Simulation summary

In3PAsSb (Cm, monoclinic), (010) slab, 8.7 Å film by GGA-PBEsol → conduction band minimum below the vacuum level 3.93 eV
zinc sulfide (P42/mnm, tetragonal), (001) slab, 15.2 Å film by HSE06@PBE → conduction band minimum below the vacuum level 3.31 eV [observed: ZnS (cubic, F-43m): electron affinity = 3.9 eV (298 K)]